DFT results

formula, space group, system, functional, remark, result
Hg3In, Pmmn, "(1 0 0) slab, 8.5-Å-thick slab", DFT-PBE, doubtful, density of states within about 0.2 eV of the Fermi level 0.432 states/eV per atom
In3PAs2, Imm2, "(0 1 0) slab, 6.4-Å-thick slab", DFT-PBEsol, -, electron affinity 4.58 eV
L12 Ni3Fe, Pm-3m, "(111) surface, 8.2 Å film", WC, -, density of states within about 0.2 eV of the Fermi level 0.856 states/eV per atom; largest spin moment on one atom 2.953 μB
HfTa2ZrSi4, Pmm2, "neutral Hf vacancy, 32-atom cell, from the pure elements", WC, doubtful: it includes the strain energy of another functional's geometry, formation energy 2.79 eV
GaAlS3, P-1, "neutral Ga vacancy, 30-atom cell", DFT-r2SCAN, -, net spin moment of the cell 1 μB; largest spin moment on one atom 0.349 μB
Hf4PtCd, C2/m, -, PET-MAD-S 1.6 (machine-learned potential), -, volume 20.3 Å³/atom
Zn5SeTe4, I-4, "(100) surface, 9.5 Å film", DFT-PBE, doubtful: it includes the strain energy of another functional's geometry, surface energy 0.50 J/m2
Cd3Zn3S2Te4, P3m1, "neutral Te on the S site (Te_S) (next to 4 Cd), cell size N_atoms = 36", DFT-PBEsol, -, calculated gap between filled and empty levels 0.043 eV